Formula; Symmetry; System; Method; Intraband plasma frequency [eV]
CdNa₇BC₅₇; P1; wavelength: 633, thickness: 10; PBEsol, from the optical spectrum; 2.85
PtLi₂Si₂; R3̄m; wavelength: 633, thickness: 10; r2SCAN, from the optical spectrum; 3.61
PtThSi; I4₁md; -; r2SCAN, from the optical spectrum; 3.07
Sr2PdSiC6; P-6m2; wavelength: 800, thickness: 10; PBEsol, from the optical spectrum; 3.82
IrBa; P6₃/mmc; wavelength: 633, thickness: 10; r2SCAN+rVV10, from the optical spectrum; 5.11
CaB₃C₃; P6̄2m; wavelength: 532, thickness: 10; PBEsol, from the optical spectrum; 4.40
Zr3AlC2 MAX phase; P63/mmc; -; r2SCAN, from the optical spectrum; 3.46
Ga₄Ni₃Na₈; P4/nmm; -; r2SCAN+rVV10, from the optical spectrum; 5.03
Au₅Ca₃P₄; R3̄m; -; r2SCAN+rVV10, from the optical spectrum; 3.07
Sn₂Pd₂Mg; P4̄m2; wavelength: 633, thickness: 10; PBEsol, from the optical spectrum; 6.17
Al₃Pd₄Si; R3; -; r2SCAN, from the optical spectrum; 4.55
ZrI₂Cl; Cmcm; -; r2SCAN+rVV10, from the optical spectrum; 2.31